Computed values

We ran HISS on AgCuSnY2 (Pm, No. 6) (remark: doubtful: the cell and its end members may not have kept one structure) and found that its energy of mixing from Y2Cu2Sn and Y2Ag2Sn in the Cmmm structure is 8.918 meV/atom.
We ran DFT (r2SCAN) on Y4Cu3AgSn2 (Cm) (remark: doubtful: the cell and its end members may not have kept one structure) and found that its energy of mixing from Y2Cu2Sn and Y2Ag2Sn in the Cmmm structure is 11.60 meV/atom.